Calculated properties

VPd3 (space group Pm-3m), (111) surface, 4.4 Å film / r2SCAN+rVV10 / N(E) within ~0.2 eV of EF: 0.797 states/eV per atom / DOS spin polarization near EF: 61.29 % / largest on-site spin moment: 2.026 Bohr magnetons
BaAuNiSn2(100) (space group P4/nmm, tetragonal), film thickness 9.4 Å / HSE06 (remark: doubtful) / N(E) within ~0.2 eV of EF: 0.583 states/eV per atom
Hf2ZrC2N(11-20) (space group P-3m1, trigonal), film thickness 4.9 Å / HSE06 / N(E) within ~0.2 eV of EF: 0.319 states/eV per atom
Fe3Ir(100) (space group Pmmn, orthorhombic), film thickness 6.0 Å / PBEsol (remark: doubtful) / N(E) within ~0.2 eV of EF: 1.334 states/eV per atom / DOS spin polarization near EF: 1.78 % / largest on-site spin moment: 2.162 Bohr magnetons
NbCu2Zn3 (space group P4/mmm), (110) surface, 4.0 Å film / r2SCAN / N(E) within ~0.2 eV of EF: 0.547 states/eV per atom
BaRh4Sn6 (space group I-42m), (001) surface, 4.8 Å film / vdW-DF3-opt2 / N(E) within ~0.2 eV of EF: 0.605 states/eV per atom
Ti2TaNbC3 (space group R3m, rhombohedral) / r2SCAN / N(E) within ~0.2 eV of EF: 0.527 states/eV per atom
Sr3Al2Ge2(010) (space group Immm, orthorhombic), film thickness 4.8 Å / r2SCAN / N(E) within ~0.2 eV of EF: 0.906 states/eV per atom
CoPtCu4(10-10) (space group P-3m1, trigonal), film thickness 4.5 Å / PBEsol / N(E) within ~0.2 eV of EF: 0.769 states/eV per atom / DOS spin polarization near EF: -42.00 % / largest on-site spin moment: 1.720 Bohr magnetons
Zr4AuGaN2(11-20) (space group P-6m2, hexagonal), film thickness 6.5 Å / PBEsol / N(E) within ~0.2 eV of EF: 0.674 states/eV per atom
Ag8P(110) (space group I4/mmm, tetragonal), film thickness 12.1 Å / HSE12s / N(E) within ~0.2 eV of EF: 0.253 states/eV per atom
NiAlNO (space group P4/nmm, tetragonal) / GAM / N(E) within ~0.2 eV of EF: 0.476 states/eV per atom
Ti4TaRu3Al2(110) (space group P4mm, tetragonal), film thickness 6.4 Å / PBEsol / N(E) within ~0.2 eV of EF: 0.700 states/eV per atom
Mn6FeCo5(001) (space group Immm, orthorhombic), film thickness 5.9 Å / HSE06 / N(E) within ~0.2 eV of EF: 0.239 states/eV per atom / DOS spin polarization near EF: 8.55 % / largest on-site spin moment: 3.919 Bohr magnetons
ZrTi2WN2(010) (space group Amm2, orthorhombic), film thickness 10.4 Å / PBEsol / N(E) within ~0.2 eV of EF: 0.769 states/eV per atom
Mg4AgGa5(110) (space group P4/mmm, tetragonal), film thickness 6.3 Å / HSE06 / N(E) within ~0.2 eV of EF: 0.390 states/eV per atom
TiFeCoSn(110) (space group F-43m, cubic), film thickness 8.5 Å / PBEsol (remark: doubtful) / N(E) within ~0.2 eV of EF: 0.655 states/eV per atom / DOS spin polarization near EF: -19.78 % / largest on-site spin moment: 1.022 Bohr magnetons
La2AsTe(110) (space group P4/mmm, tetragonal), film thickness 15.6 Å / AM05 (remark: doubtful) / N(E) within ~0.2 eV of EF: 0.436 states/eV per atom
IrAl3(0001) (space group P63/mmc, hexagonal), film thickness 11.6 Å / PBEsol / N(E) within ~0.2 eV of EF: 0.515 states/eV per atom
IrB(11-20) (space group P-6m2, hexagonal), film thickness 4.5 Å / r2SCAN / N(E) within ~0.2 eV of EF: 0.567 states/eV per atom
Mg6Sn5Bi(001) (space group Immm, orthorhombic), film thickness 14.5 Å / LDA (remark: doubtful: the cells may differ in a second way, such as a distortion that only some of them made, so their differences needn't come from the stated change) / N(E) within ~0.2 eV of EF: 0.400 states/eV per atom
Fe5Si(11-20) (space group P-3m1, trigonal), film thickness 3.9 Å / PBEsol+SOC / N(E) within ~0.2 eV of EF: 1.062 states/eV per atom / largest on-site spin moment: 2.411 Bohr magnetons / maximum absolute m_orb over all atomic sites: 0.054 Bohr magnetons
Ag3Al (space group C2/m, monoclinic) / LDA / N(E) within ~0.2 eV of EF: 0.270 states/eV per atom
V9W(010) (space group P21/m, monoclinic), film thickness 8.4 Å / SOGGA / N(E) within ~0.2 eV of EF: 1.464 states/eV per atom
WRhPtNi(100) (space group I-4m2, tetragonal), film thickness 5.7 Å / rev-vdW-DF2 / N(E) within ~0.2 eV of EF: 1.180 states/eV per atom
Hf2TiMoSi2(100) (space group P21/m, monoclinic), film thickness 13.8 Å / r2SCAN / N(E) within ~0.2 eV of EF: 0.545 states/eV per atom
VOBr2 (space group Immm) / LDA / N(E) within ~0.2 eV of EF: 0.518 states/eV per atom / average band velocity magnitude at EF: 1.359 10⁵ m/s / DOS spin polarization near EF: 99.84 % / largest on-site spin moment: 1.197 Bohr magnetons
CrIrGa2(110) (space group Fm-3m, cubic), film thickness 6.4 Å / r2SCAN / N(E) within ~0.2 eV of EF: 0.463 states/eV per atom / DOS spin polarization near EF: 1.27 % / largest on-site spin moment: 3.653 Bohr magnetons
Pd6NiIn5 (space group Immm), (001) surface, 19.4 Å film / PBEsol / N(E) within ~0.2 eV of EF: 0.485 states/eV per atom
TiNb3C2N2 (space group I4/mmm, tetragonal) / OFR2 / N(E) within ~0.2 eV of EF: 0.410 states/eV per atom
Fe2Pd3Ni, (100) surface slab, ~12 Å thick ({112} of the parent tetragonal lattice), outermost Fe replaced by Mn / r2SCAN / N(E) within ~0.2 eV of EF: 0.602 states/eV per atom / DOS spin polarization near EF: -57.63 % / largest on-site spin moment: 4.280 Bohr magnetons
ScZrNi2 (space group Fm-3m) / GAM / N(E) within ~0.2 eV of EF: 0.969 states/eV per atom / average band velocity magnitude at EF: 3.693 10⁵ m/s / Voigt–Reuss–Hill shear modulus: 49.36 GPa / Hill-averaged Young's modulus: 128.9 GPa / C11: 167.0 GPa / C12: 83.01 GPa